Calculated properties

[r2SCAN ΔSCF on r2SCAN+rVV10 geometries] a-SiO₂ with CH₃ bonded to surface Si at 4.1 groups/nm², O atom (in OH; bonded to H, and to Si of the surface; donating an H bond to O) of reacted H2O2 (split into OH (on Si) and CH4O (with CH3 from the slab, with no bond to the surface)), coverage 0.69 per nm² (remark: its lab check passed, but had no case like this; one small patch, and a learned potential made the glass; other products may be lower): O 1s core ionization energy (relative to the vacuum level of the surface with no adsorbate, calibrated using one experimental peak) = 536.98 eV, O 1s chemical shift referenced to the substrate's own O 1s line = -0.36 eV, initial-state contribution to the O 1s core-level shift relative to the substrate peak = -0.89 eV, final-state contribution to the O 1s core-level shift relative to the substrate peak = 0.53 eV
[r2SCAN ΔSCF on r2SCAN+rVV10 geometries] non-crystalline Al₂O₃ carrying 7.2 OH per nm² of surface, surface O atom (bonded to H and Al, and to Si of the adsorbate; 0.1 Å below the adsorbate-free surface's top heavy atom) beside intact adsorbed SiHCl3, coverage 0.90 per nm² (remark: its lab check passed, but had no case like this; one small patch, and a learned potential made the glass; the surface is metastable, as it has a lower form; at best metastable, as a reacted form is lower; a bond of the surface opens): O 1s core ionization energy (relative to the vacuum level of the surface with no adsorbate, calibrated using one experimental peak) = 538.31 eV, O 1s chemical shift referenced to the substrate's own O 1s line = 2.28 eV, initial-state contribution to the O 1s core-level shift relative to the substrate peak = 1.57 eV, final-state contribution to the O 1s core-level shift relative to the substrate peak = 0.71 eV
[HSE06 ΔSCF on r2SCAN+rVV10 geometries] bare monoclinic HfO2(-111), surface O atom (bonded to 3 Hf, and to Hf of the adsorbate; 0.5 Å below the adsorbate-free surface's top heavy atom; one of 2 alike) beside the adsorbed product of the step Hf(NEtMe)4 → Hf(NEtMe)3* + NEtMe*, coverage 0.76 per nm² (remark: its lab check passed, but had no case like this; the product may have lower forms): O 1s core ionization energy (relative to the vacuum level of the surface with no adsorbate, calibrated using one experimental peak) = 535.50 eV, O 1s chemical shift referenced to the substrate's own O 1s line = 0.02 eV
[PBEsol ΔSCF on r2SCAN+rVV10 geometries] non-crystalline InGaZnO₄ carrying 6.9 OH per nm² of surface, surface O atom (bonded to Zn and Ga, and to Al of the adsorbate; 0.5 Å below the adsorbate-free surface's top heavy atom) beside intact adsorbed AlCl3, coverage 0.86 per nm² (remark: its lab check passed, but had no case like this; one small patch, and a learned potential made the glass; the surface is metastable, as it has a lower form; a bond of the surface opens): O 1s core ionization energy (relative to the vacuum level of the surface with no adsorbate, calibrated using one experimental peak) = 535.54 eV, O 1s chemical shift referenced to the substrate's own O 1s line = 0.90 eV